{"compound": "hexagonal FeSe", "space_group": "P63/mmc", "system": "(11-20) surface, 5.7 Å film", "method": "LDA", "density of electronic states g(E) within roughly 0.4 eV on either side of the Fermi level [states/eV per atom]": 1.291, "degree of spin polarisation around EF [%]": -39.55, "highest spin magnetic moment among all atomic sites [Bohr magnetons]": 2.404}
{"compound": "CGe2Si3", "space_group": "Cm", "system": "neutral silicon vacancy (VSi) (next to 2 C), 30-atom simulation cell", "method": "GGA-PBE", "density of electronic states g(E) within roughly 0.4 eV on either side of the Fermi level [states/eV per atom]": 0.251}